- wurtzite GaN (P6₃mc, No. 186), Li_{Ga}–Sn_{Ga} pair, charge 0, spin 1/2, about C1 symmetry, nucleus: Ga with 4 N at 1.93 to 1.95 Å, 1.94 Å from the atom with the most spin: DD-PBE0 on HSE06 geometries ⁶⁹Ga quadrupole coupling constant 11.7 MHz, net unpaired spin inside the atomic Voronoi polyhedron -0.005 electrons
- beta-Ga₂O₃ (C2/m, No. 12), Ca_{Ga}–Li_{Ga} pair, charge -2, spin 1/2, on the Ga site with 4 O at a mean 1.84 Å and the Ga site with 6 O at a mean 2.00 Å, about C1 symmetry, nucleus: Ga with 6 O at 1.84 to 2.12 Å, 4.14 Å from the atom with the most spin: PBEsol on HSE06 geometries ⁶⁹Ga quadrupole coupling constant -24.0 MHz, net unpaired spin inside the atomic Voronoi polyhedron 0.001 electrons